We ran r2SCAN on Ba3Hf2S7 (space group I4/mmm, tetragonal) (applied [110]–[001] shear of +3.6%) and found that its electron effective mass m* is 0.28 m0.
When SrSnZr2O6 (space group R3, rhombohedral) (P = 8 GPa) is calculated with LAK, the electron effective mass m* is 0.81 m0.
When Mg2LaTaO6 (space group R-3, rhombohedral) is calculated with mBJ (remark: doubtful), the electron effective mass m* is 3.81 m0.
When KLaHf2O6 (space group Amm2, orthorhombic) is calculated with PBEsol, the electron effective mass m* is 0.62 m0.